First-principles data

Within DFT (PBE), Sc4In3N7 (C2/m, no. 12) (ε = +2% along [010], all other strain components zero) is found to have a direction-averaged hole mass m_h (harmonic mean) of 0.465 m_0, an energy difference ΔE with respect to the unstrained lattice of 4.185 meV atom⁻¹ and a tension-positive uniaxial stress of 5.299 GPa.

Within MACE-MPA-0 (machine-learned potential), MgCa2Zn2O5 (R3m) is found to have a bulk modulus K of 90 GPa.

Within DFT-LDA, TaMoS4 (P-3m1, no. 164) is found to have a density of states within about 0.4 eV of the Fermi energy of 0.320 states/eV per atom.

Within DFT (PBEsol), Li2IrReO6 (R3) is found to have a ΔH_f of -1.57 eV atom⁻¹.

Within DFT (PBE), MnTe (P63/mmc, no. 194) (biaxially strained by +1.2% in the (0001) plane) is found to have a net spin moment of 1.12 Bohr magnetons per atom.

PbSi5N8 (Pm, no. 6) was studied in DFT-LDA (remark: doubtful: it includes the strain energy of another functional's geometry), where its ΔH_f equals -0.96 eV atom⁻¹.

D023 ZrAl3 (I4/mmm, no. 139) (+2% biaxial strain in (001), no Poisson relaxation) was studied in r2SCAN meta-GGA, where its density of states within about 0.2 eV of the Fermi energy equals 0.267 states/eV per atom, its energy difference ΔE with respect to the unstrained lattice equals 12.04 meV atom⁻¹ and its average in-plane stress (tensile positive) equals 5.267 GPa.

Within DFT (PBEsol), alpha-Ta2C (P-3m1, no. 164) (+2.4% biaxial strain in (0001), no Poisson relaxation) is found to have a lowest optical phonon frequency at Γ (imaginary shown as negative) of 119.2 cm^-1.

Within DFT (PBEsol), PbWO5 (Amm2, no. 38) (fixed GeWO5 cell) is found to have a mean nearest-neighbour distance of 1.856 Å and a mean distance between the lead site and the 5 closest atoms of 1.968 Å.

Within DFT (PBEsol), InGa2P3 (R3, no. 146) is found to have a direction-averaged hole mass m_h (harmonic mean) of 0.221 m_0.

A sheet of HfSSe was studied in DFT-LDA, where its calculated E_g equals 0.54 eV.

KBiO2 (R-3m, no. 166) was studied in DFT (PBEsol), where its conduction-band effective mass equals 0.34 m_0.

Within MACE-MPA-0 (machine-learned potential), SiGe (P-6m2, no. 187) (-1.5% biaxial strain in (10-10), no Poisson relaxation) is found to have an energy difference ΔE with respect to the unstrained lattice of 6.417 meV atom⁻¹ and an average in-plane stress (tensile positive) of -3.262 GPa.

cubic RbCdF3 (Pm-3m, no. 221) was studied in DFT (PBEsol), where its mean atomic volume equals 17.3 Å^3/atom.

Within DFT (PBE), HgRuP2 (R3m) is found to have a density of states within about 0.2 eV of the Fermi energy of 0.793 states/eV per atom and an average Fermi velocity of 3.728 10⁵ m/s.

Within PW91, Ba2ZrPbO6 (P4/mmm, no. 123) (uniaxially strained by -3% along [001]) is found to have a mean atomic volume of 15.6 Å^3/atom.